We ran r²SCAN+D3(BJ)-ATM on RhAgRb2H6 (space group #164) (ε_biax = -4.5% in the (0001) plane, all other strains zero) and found that its calculated direct band gap is 2.726 eV. When La2TeS (space group #160) is calculated with r²SCAN, the formation energy is -2.12 eV atom⁻¹. We ran SCAN+rVV10 on Cs2SeI4 (space group I4/mmm) (on the lattice of Cs2TeI4) and found that its calculated direct band gap is 1.841 eV. We ran HSE on Ni2Ru2Mo (space group #107) and found that its bulk modulus K is 281 GPa. When MoReS3Te (space group #156) (at a pressure of 3 GPa) is calculated with r²SCAN+D3(BJ), the lowest optical-branch frequency at the BZ center (negative for an imaginary mode) is 34.01 cm⁻¹. When Al6Ir2CoTi3 (space group #65) is calculated with r²SCAN, the distance from iridium to the furthest atom in its first coordination sphere is 2.907 angstrom. We ran r²SCAN+rVV10 on CaMnBr6 (space group C2) (remark: doubtful) and found that its hole effective mass mh* harmonically averaged over directions is 1.189 m₀. We ran GGA-PBEsol on TaTl2NaO4 (space group #8) (remark: doubtful) and found that its electron effective mass is 0.61 m₀. When Cd2SSe (space group P-4m2) is calculated with r²SCAN-L, the formation energy is -0.74 eV atom⁻¹. We ran SCAN0 on aluminium niobate (space group #13) (+1% biaxial strain parallel to (100)) and found that its calculated band gap is 5.75 eV. We ran HISS on lead(IV) oxide (space group #58) (at a pressure of 1.5 GPa) and found that its calculated direct band gap is 1.670 eV. We ran MACE-MPA-0 (machine-learned potential) on Zn4PtHf (space group #191) and found that its G_VRH is 46.35 GPa, its Young's modulus (Voigt–Reuss–Hill average) is 123.9 GPa, its c11 is 214.4 GPa, its c12 is 92.06 GPa, its c13 is 84.97 GPa and its c33 is 186.0 GPa.